Calculated properties

At the vdW-DF-cx level, Nb substituting for W in WMoS2Te2 [P3m1] (1 in 4) (remark: doubtful: it includes the strain energy of another functional's geometry) shows a substitutional energy of -1.38 eV.
At the PET-OMAD-S (machine-learned potential) level, an Al-for-Zn substitution (AlZn) in kesterite ZnCu2GeTe4 (1 in every 5 substituted) shows a substitutional energy of 0.08 eV.
At the PBE level, a Mg-for-In substitution (MgIn) in ordered In0.5AlGa0.5O3 [R3, rhombohedral] (1 in every 4 substituted) shows a substitutional energy of -0.80 eV.
At the PBE level, Be substituting for Al in zinc-blende AlAs [F-43m] (1 in 27) shows a substitutional energy of 1.34 eV.
According to PET-OMat-S+D3(BJ) (machine-learned potential), Fe substituting for Mo (next to 6 Se) in Mo2SSe3 [P3m1] (1 in 8) has a substitutional energy of 1.89 eV.
According to MACE-MPA-0+D3(BJ) (machine-learned potential), Sb substituting for Mg in MgCdTe2 [P3m1] (1 in 9) has a substitutional energy of 2.90 eV.
According to PBEsol, an Al-for-Ga substitution (AlGa) in GaBAs2 [R3m, rhombohedral] (1 in every 7 substituted) has a substitutional energy of -0.10 eV.
At the optB88-vdW level, a Bi-for-Se substitution (BiSe) in ordered GeS0.25Se0.25Te0.5 [Pm, monoclinic] (1 in every 4 substituted) (remark: doubtful: it includes the strain energy of another functional's geometry) shows a substitutional energy of 1.37 eV.
At the PET-OMat-S (machine-learned potential) level, a La-for-Sr substitution (LaSr) in MgCu2-type Pt2Sr (1 in every 8 substituted) shows a substitutional energy of -0.67 eV.
According to PBEsol, a N-for-O substitution (NO) (next to 1 Sc and 2 Ta) in scandium tantalate [I-4m2, tetragonal] (1 in every 20 substituted) has a substitutional energy of 5.14 eV.
According to PBEsol, a Ga-for-Al substitution (Ga_Al) in vanadium aluminum carbide MAX phase [P63/mmc, hexagonal] (1 in every 8 substituted) has a substitutional energy of -0.06 eV.
At the PBE level, a Rh-for-Pt substitution (RhPt) (next to 6 Se) in Pt3S2Se4 [P-3m1, trigonal] (1 in every 12 substituted) (remark: doubtful: it includes the strain energy of another functional's geometry) shows a substitutional energy of -0.12 eV.
According to PBE, a Ge-for-As substitution (GeAs) (site 2 of 5) in ordered Ga0.2Al0.8As [R3m, rhombohedral] (1 in every 15 substituted) (remark: doubtful: it includes the strain energy of another functional's geometry) has a substitutional energy of 1.83 eV.
According to PET-MAD-S 1.6 (machine-learned potential), a N-for-S substitution (NS) in MoTaSSe3 [P3m1, trigonal] (1 in every 4 substituted) (remark: doubtful: it includes the strain energy of another functional's geometry) has a substitutional energy of 1.88 eV.
According to PBE, an In-for-Si substitution (InSi) (site 5 of 5) in ordered Ge0.5Si2.5N4 [Pm, monoclinic] (1 in every 15 substituted) (remark: doubtful) has a substitutional energy of 5.51 eV.
At the LDA level, a Nb-for-Ti substitution (NbTi) (site 3 of 3) in TiSiC2 [P3m1, trigonal] (1 in every 9 substituted) (remark: doubtful: it includes the strain energy of another functional's geometry) shows a substitutional energy of 0.60 eV.